Computed values

O vacancy with Mg in place of Hf beside it near the interface of amorphous HfO2 on amorphous In2O3, 0.6 Å into the amorphous In2O3 from interface 1 | HISS (remark: one site in one model; a nearby site is lower; a lower state of another sort isn't counted; involves a charge at which the stack's own anions bond to each other; the same calculation in HSE06 missed its lab check) | thermodynamic charge-state transition energy (+2/0) measured from the valence band top of amorphous In2O3 1.85 eV